Simulation summary

According to HSE06, neutral Ir_Ga in Ga2IrHf5 (Fmmm, No. 69) (supercell of 32 atoms) has a N(E) within ~0.4 eV of EF of 0.746 states/eV per atom.

At the r²SCAN-L level, IrNb (Pmma, No. 51) (remark: doubtful: the average over energy may be far from the value at the Fermi level itself, and can even change the other way) shows a N(E) within ~0.4 eV of EF of 0.863 states/eV per atom.

At the HSE06 level, neutral Ru_Al in Al12Ru (Im-3, No. 204) (supercell of 26 atoms) shows a N(E) within ~0.4 eV of EF of 0.279 states/eV per atom.

According to LDA (VWN), LaGe3 (R-3m) has a N(E) within ~0.4 eV of EF of 0.446 states/eV per atom.

At the r²SCAN+SOC level, La substituting for Ca in CaNbPd6 (P4/mmm) (1 in 4) shows a N(E) within ~0.4 eV of EF of 0.246 states/eV per atom.

At the GGA-PBEsol level, a neutral Ga vacancy (next to 8 Ga, 2 Sr and 2 Zn) in SrZn3Ga9 (P-1) (26-atom cell) shows a N(E) within ~0.4 eV of EF of 0.361 states/eV per atom.

According to GGA-PBEsol, Mn_Cu (site 1 of 4) in Sn5Cu4Au2Pd (P3m1, No. 156) (substitution level 1/12) has a N(E) within ~0.4 eV of EF of 0.432 states/eV per atom, a spin polarization ratio near the Fermi energy of -3.47 % and a largest local spin magnetic moment μ_spin of 2.798 μ_B.

At the vdW-DF-C09 level, Cd_Al in AlAu (Cmcm, No. 63) (substitution level 1/12) shows a N(E) within ~0.4 eV of EF of 0.263 states/eV per atom.

At the HSE06 level, As_Ge (next to 3 Ge, 5 Mo and 2 Si) in Mo3Ge4Si2 (C2/m, No. 12) (substitution level 1/12) shows a N(E) within ~0.4 eV of EF of 0.143 states/eV per atom.

At the r²SCAN level, Ta2Ti2C3 (P-1, No. 2) shows a N(E) within ~0.4 eV of EF of 0.328 states/eV per atom.

At the OFR2 level, L12 InPt3 shows a N(E) within ~0.4 eV of EF of 0.708 states/eV per atom.

According to HSE06, As_Ge (site 9 of 11) in SnGe11 (P1, No. 1) (substitution level 1/33) has a N(E) within ~0.4 eV of EF of 0.138 states/eV per atom.

According to HSE06, Mg2Y3 (P4/mmm) has a N(E) within ~0.4 eV of EF of 0.966 states/eV per atom.

According to HSE06, Zr_Hf in Ti3NbHfC5 (I4mm, No. 107) (substitution level 1/5) has a N(E) within ~0.4 eV of EF of 0.163 states/eV per atom.

At the HSE06 level, a neutral Ag-on-Al antisite in Ag6Al (R-3) (28-atom cell) shows a N(E) within ~0.4 eV of EF of 0.237 states/eV per atom.

At the HSE06 level, Ni6ScP4 (P-6m2, No. 187) shows a N(E) within ~0.4 eV of EF of 0.294 states/eV per atom.

At the GGA-PBEsol level, In2Ti8C3N3 (P-3m1, No. 164) shows a N(E) within ~0.4 eV of EF of 0.339 states/eV per atom, a Voigt–Reuss–Hill shear modulus of 137.3 GPa, a Young's modulus (Voigt–Reuss–Hill average) of 332.1 GPa, a C11 of 397.2 GPa, a C12 of 98.04 GPa and a C13 of 98.38 GPa.

According to LDA, Zn3AgAu12 (P4/mmm, No. 123) has a N(E) within ~0.4 eV of EF of 0.287 states/eV per atom.

According to r²SCAN, neutral V_Ge (site 3 of 3) in RhCaGe2 (C2/m, No. 12) (supercell of 32 atoms) has a N(E) within ~0.4 eV of EF of 0.473 states/eV per atom.

At the GGA-PBEsol level, Ta_Nb in Mo5VNb2 (I4/mmm, No. 139) (12.5% Ta doping) shows a N(E) within ~0.4 eV of EF of 0.622 states/eV per atom.

At the r²SCAN+SOC level, TiTa5Al2C4 (P-3m1) shows a N(E) within ~0.4 eV of EF of 0.233 states/eV per atom.

At the TPSS level, Mo2Cr2CN3 (P3m1) shows a N(E) within ~0.4 eV of EF of 0.465 states/eV per atom.

At the OFR2 level, neutral Ti_Ta (site 3 of 3) in TiTa3C3Si (Cm, No. 8) (supercell of 24 atoms) shows a N(E) within ~0.4 eV of EF of 0.319 states/eV per atom.

At the HSE12s level, PtLaMg (P31m, No. 157) shows a N(E) within ~0.4 eV of EF of 0.623 states/eV per atom.

At the GGA-PBEsol level, Ru_Pt (next to 6 Te) in mitrofanovite Pt3Te4 (R-3m, No. 166) (substitution level 1/12) shows a N(E) within ~0.4 eV of EF of 0.451 states/eV per atom.

At the HSE06 level, Ni3PdTi2ZrP4 (Pm, No. 6) shows a N(E) within ~0.4 eV of EF of 0.223 states/eV per atom.

According to AM05, Al substituting for Fe in FeAuZn (P4/nmm) (1 in 8) has a N(E) within ~0.4 eV of EF of 0.526 states/eV per atom, a spin polarization ratio near the Fermi energy of -31.13 %, a net spin magnetisation per cell of 16.04 μ_B and a largest local spin magnetic moment μ_spin of 2.400 μ_B.

According to GGA-PBEsol, As_Si in dihafnium silicide (I4/mcm, No. 140) (substitution level 1/8) has a N(E) within ~0.4 eV of EF of 0.437 states/eV per atom.

At the GGA-PBEsol level, ZnPd8Mg2 (P4/mmm, No. 123) shows a N(E) within ~0.4 eV of EF of 0.737 states/eV per atom.

According to BLYP, neutral V_Si (5-fold site) in GaIr4La2Si3 (P-4m2, No. 115) (supercell of 30 atoms) has a N(E) within ~0.4 eV of EF of 0.497 states/eV per atom.

At the LDA level, Ir_Co (next to 6 Co, 3 Cu and 3 Ni) in Cu2NiCo4 (R3m, No. 160) (25% Ir doping) shows a N(E) within ~0.4 eV of EF of 1.169 states/eV per atom, a spin polarization ratio near the Fermi energy of -45.63 %, a net spin magnetisation per cell of 5.546 μ_B and a largest local spin magnetic moment μ_spin of 1.654 μ_B.

According to GGA-PBEsol, neutral V_Ge (site 2 of 3) in Sn3Ge3Si8 (R3m, No. 160) (supercell of 42 atoms) has a N(E) within ~0.4 eV of EF of 0.178 states/eV per atom.